Relaxed structures from a DFT study of CH3CHOH adsorbed on Ru(0001) precovered with 2.9 PF3 per nm²

They can include metastable forms and reference structures, such as a clean host or a free molecule. Learned potentials proposed many of the starting structures, and made any amorphous part.

A slab (C2F9H5OP3Ru64), relaxed in rev-vdW-DF2 with the first 32 atoms held:
84
Lattice="10.8425 0 0 -5.4212 9.3898 0 0 0 22.5" pbc="T T F"
Ru 0 1.565 6
Ru 2.711 1.565 6
Ru 5.421 1.565 6
Ru 8.132 1.565 6
Ru -1.355 3.912 6
Ru 1.355 3.912 6
Ru 4.066 3.912 6
Ru 6.777 3.912 6
Ru -2.711 6.26 6
Ru 0 6.26 6
Ru 2.711 6.26 6
Ru 5.421 6.26 6
Ru -4.066 8.607 6
Ru -1.355 8.607 6
Ru 1.355 8.607 6
Ru 4.066 8.607 6
Ru 1.355 0.783 8.138
Ru 4.066 0.783 8.138
Ru 6.777 0.783 8.138
Ru 9.487 0.783 8.138
Ru 0 3.13 8.138
Ru 2.711 3.13 8.138
Ru 5.421 3.13 8.138
Ru 8.132 3.13 8.138
Ru -1.355 5.477 8.138
Ru 1.355 5.477 8.138
Ru 4.066 5.477 8.138
Ru 6.777 5.477 8.138
Ru -2.711 7.825 8.138
Ru 0 7.825 8.138
Ru 2.711 7.825 8.138
Ru 5.421 7.825 8.138
Ru 0.012 1.563 10.27
Ru 2.705 1.562 10.269
Ru 5.431 1.563 10.262
Ru 8.126 1.561 10.261
Ru -1.346 3.905 10.26
Ru 1.36 3.904 10.266
Ru 4.068 3.9 10.257
Ru 6.787 3.908 10.268
Ru 5.436 6.249 10.275
Ru -2.708 6.255 10.273
Ru -0.003 6.262 10.262
Ru 2.721 6.265 10.262
Ru -4.061 8.614 10.264
Ru -1.345 8.6 10.267
Ru 1.365 8.598 10.254
Ru 4.073 8.603 10.279
Ru 1.36 0.8 12.327
Ru 6.776 0.777 12.321
Ru 0.002 3.132 12.329
Ru 2.702 3.124 12.323
Ru 5.43 3.134 12.318
Ru 8.128 3.149 12.325
Ru 4.05 5.447 12.301
Ru -1.365 5.466 12.327
Ru -2.685 7.828 12.312
Ru 0.008 7.828 12.323
Ru 2.688 7.831 12.32
Ru 4.07 0.789 12.443
Ru 9.474 0.803 12.442
Ru 1.352 5.484 12.448
Ru 6.766 5.497 12.389
Ru 5.437 7.795 12.357
C 6.309 5.928 14.443
O 5.729 7.298 14.473
P 4.091 0.835 14.641
P 9.436 0.897 14.632
P 1.431 5.527 14.638
H 5.51 5.242 14.776
H 4.89 7.303 14.979
H -2.56 6.576 15.1
F 5.399 0.423 15.44
F 8.497 1.912 15.412
F 3.821 2.192 15.422
H 7.905 4.861 15.411
C -3.358 5.877 15.397
F 2.803 5.89 15.386
F -0.084 1.201 15.452
F 1.11 4.231 15.492
F 0.518 6.525 15.469
F 3.594 8.986 15.472
F -2.345 9.328 15.469
H 7.166 6.136 16.423

A slab (C2F9H5OP3Ru64), relaxed in rev-vdW-DF2 with the first 32 atoms held:
84
Lattice="10.8425 0 0 -5.4212 9.3898 0 0 0 22.5" pbc="T T F"
Ru 0 1.565 6
Ru 2.711 1.565 6
Ru 5.421 1.565 6
Ru 8.132 1.565 6
Ru -1.355 3.912 6
Ru 1.355 3.912 6
Ru 4.066 3.912 6
Ru 6.777 3.912 6
Ru -2.711 6.26 6
Ru 0 6.26 6
Ru 2.711 6.26 6
Ru 5.421 6.26 6
Ru -4.066 8.607 6
Ru -1.355 8.607 6
Ru 1.355 8.607 6
Ru 4.066 8.607 6
Ru 1.355 0.783 8.138
Ru 4.066 0.783 8.138
Ru 6.777 0.783 8.138
Ru 9.487 0.783 8.138
Ru 0 3.13 8.138
Ru 2.711 3.13 8.138
Ru 5.421 3.13 8.138
Ru 8.132 3.13 8.138
Ru -1.355 5.477 8.138
Ru 1.355 5.477 8.138
Ru 4.066 5.477 8.138
Ru 6.777 5.477 8.138
Ru -2.711 7.825 8.138
Ru 0 7.825 8.138
Ru 2.711 7.825 8.138
Ru 5.421 7.825 8.138
Ru 0.013 1.564 10.265
Ru 2.706 1.562 10.261
Ru 5.437 1.562 10.269
Ru 8.128 1.559 10.27
Ru -1.347 3.903 10.26
Ru 1.359 3.904 10.252
Ru 4.072 3.905 10.26
Ru 6.786 3.906 10.264
Ru 0.01 6.246 10.277
Ru 2.711 6.246 10.277
Ru -2.697 6.268 10.258
Ru 5.419 6.264 10.26
Ru -4.06 8.597 10.261
Ru -1.358 8.608 10.274
Ru 1.359 8.62 10.257
Ru 4.075 8.604 10.283
Ru 1.361 0.775 12.322
Ru 6.785 0.815 12.328
Ru 5.432 3.13 12.323
Ru 8.125 3.128 12.324
Ru 0.018 3.17 12.326
Ru 2.702 3.156 12.321
Ru -1.355 5.44 12.314
Ru 4.082 5.448 12.321
Ru -2.731 7.836 12.323
Ru -0.016 7.81 12.329
Ru 2.724 7.788 12.336
Ru 5.441 7.831 12.326
Ru 4.058 0.808 12.436
Ru 9.502 0.804 12.444
Ru 1.378 5.527 12.401
Ru 6.787 5.489 12.445
C 1.589 6.608 14.242
H 2.402 7.42 14.277
O 0.382 7.427 14.489
P 4.053 0.893 14.635
P 9.594 0.922 14.639
P 6.847 5.535 14.637
H -0.329 6.835 14.818
H 2.864 5.241 15.323
F 0.149 0.851 15.392
F 5.416 1.044 15.431
F 3.262 2.034 15.404
F 9.041 2.2 15.404
C 1.886 5.726 15.446
F -2.628 5.868 15.401
F 6.48 4.25 15.489
H 1.131 4.931 15.549
F 5.943 6.556 15.454
F -1.94 9.06 15.474
F 3.432 9.231 15.541
H 1.904 6.332 16.368

A slab (C2F9H5OP3Ru64), relaxed in rev-vdW-DF2 with the first 32 atoms held:
84
Lattice="10.8425 0 0 -5.4212 9.3898 0 0 0 22.5" pbc="T T F"
Ru 0 1.565 6
Ru 2.711 1.565 6
Ru 5.421 1.565 6
Ru 8.132 1.565 6
Ru -1.355 3.912 6
Ru 1.355 3.912 6
Ru 4.066 3.912 6
Ru 6.777 3.912 6
Ru -2.711 6.26 6
Ru 0 6.26 6
Ru 2.711 6.26 6
Ru 5.421 6.26 6
Ru -4.066 8.607 6
Ru -1.355 8.607 6
Ru 1.355 8.607 6
Ru 4.066 8.607 6
Ru 1.355 0.783 8.138
Ru 4.066 0.783 8.138
Ru 6.777 0.783 8.138
Ru 9.487 0.783 8.138
Ru 0 3.13 8.138
Ru 2.711 3.13 8.138
Ru 5.421 3.13 8.138
Ru 8.132 3.13 8.138
Ru -1.355 5.477 8.138
Ru 1.355 5.477 8.138
Ru 4.066 5.477 8.138
Ru 6.777 5.477 8.138
Ru -2.711 7.825 8.138
Ru 0 7.825 8.138
Ru 2.711 7.825 8.138
Ru 5.421 7.825 8.138
Ru 0.013 1.563 10.264
Ru 2.706 1.562 10.261
Ru 5.437 1.562 10.269
Ru 8.129 1.56 10.269
Ru -1.348 3.903 10.259
Ru 1.36 3.904 10.253
Ru 4.072 3.905 10.26
Ru 6.786 3.906 10.264
Ru 0.011 6.246 10.277
Ru 2.711 6.246 10.278
Ru -2.697 6.267 10.258
Ru 5.419 6.264 10.26
Ru -4.059 8.597 10.259
Ru -1.357 8.608 10.274
Ru 1.359 8.619 10.256
Ru 4.074 8.604 10.283
Ru 1.361 0.776 12.322
Ru 6.785 0.816 12.327
Ru 5.432 3.13 12.324
Ru 8.125 3.126 12.324
Ru 0.019 3.169 12.325
Ru 2.702 3.156 12.321
Ru -1.354 5.439 12.313
Ru 4.082 5.448 12.322
Ru -2.731 7.836 12.322
Ru -0.016 7.811 12.329
Ru 2.725 7.788 12.338
Ru 5.441 7.83 12.325
Ru 4.058 0.807 12.436
Ru 9.504 0.805 12.443
Ru 1.378 5.528 12.401
Ru 6.788 5.488 12.445
C 1.586 6.609 14.243
H 2.399 7.421 14.28
O 0.38 7.43 14.488
P 4.036 0.89 14.635
P 9.597 0.907 14.639
P 6.869 5.516 14.637
H -0.332 6.841 14.819
H 2.855 5.239 15.326
F 0.09 0.517 15.406
F 5.389 1.065 15.442
F 3.217 2.016 15.399
F 9.347 2.278 15.401
C 1.877 5.726 15.446
F -2.613 5.896 15.391
F 8.616 0.027 15.529
F 6.566 4.207 15.478
H 1.121 4.931 15.543
F 5.932 6.489 15.473
F -1.943 9.047 15.468
H 1.891 6.329 16.37

A slab (C2F9H5OP3Ru64), relaxed in rev-vdW-DF2 with the first 32 atoms held:
84
Lattice="10.8425 0 0 -5.4212 9.3898 0 0 0 22.5" pbc="T T F"
Ru 0 1.565 6
Ru 2.711 1.565 6
Ru 5.421 1.565 6
Ru 8.132 1.565 6
Ru -1.355 3.912 6
Ru 1.355 3.912 6
Ru 4.066 3.912 6
Ru 6.777 3.912 6
Ru -2.711 6.26 6
Ru 0 6.26 6
Ru 2.711 6.26 6
Ru 5.421 6.26 6
Ru -4.066 8.607 6
Ru -1.355 8.607 6
Ru 1.355 8.607 6
Ru 4.066 8.607 6
Ru 1.355 0.783 8.138
Ru 4.066 0.783 8.138
Ru 6.777 0.783 8.138
Ru 9.487 0.783 8.138
Ru 0 3.13 8.138
Ru 2.711 3.13 8.138
Ru 5.421 3.13 8.138
Ru 8.132 3.13 8.138
Ru -1.355 5.477 8.138
Ru 1.355 5.477 8.138
Ru 4.066 5.477 8.138
Ru 6.777 5.477 8.138
Ru -2.711 7.825 8.138
Ru 0 7.825 8.138
Ru 2.711 7.825 8.138
Ru 5.421 7.825 8.138
Ru 2.71 1.571 10.245
Ru -1.365 3.923 10.247
Ru 5.415 6.264 10.25
Ru 0.007 1.558 10.26
Ru 5.416 1.558 10.286
Ru 8.15 1.56 10.278
Ru 1.367 3.914 10.263
Ru 4.078 3.912 10.277
Ru 6.785 3.9 10.261
Ru 0.017 6.247 10.277
Ru -2.692 6.254 10.258
Ru 2.718 6.251 10.272
Ru -4.059 8.602 10.274
Ru -1.351 8.614 10.276
Ru 1.352 8.608 10.259
Ru 4.077 8.609 10.27
Ru 1.361 0.764 12.319
Ru 6.804 0.826 12.316
Ru 9.518 0.785 12.328
Ru 2.737 3.142 12.323
Ru 5.414 3.131 12.327
Ru 8.127 3.107 12.32
Ru -1.351 5.48 12.315
Ru 1.382 5.459 12.329
Ru 4.058 5.461 12.329
Ru -2.738 7.826 12.303
Ru 5.437 7.842 12.324
Ru 4.085 0.763 12.404
Ru -0.002 3.14 12.441
Ru -0.032 7.819 12.354
Ru 2.727 7.83 12.438
Ru 6.783 5.472 12.451
C 4.587 0.263 14.437
O -0.366 8.244 14.486
P 0.021 3.25 14.631
P 6.855 5.368 14.636
P 2.88 7.943 14.631
H 5.49 0.83 14.724
H -1.098 7.675 14.805
H -2.854 9.329 15.198
F 4.304 8.035 15.328
F 1.392 3.143 15.429
F 7.425 4.075 15.365
F -0.503 4.553 15.38
F 2.231 9.152 15.43
C 3.494 0.479 15.458
H 3.249 1.548 15.517
F -0.78 2.196 15.503
F 5.547 5.493 15.519
F -3.113 6.43 15.459
F 2.297 6.779 15.533
H 3.831 0.149 16.458
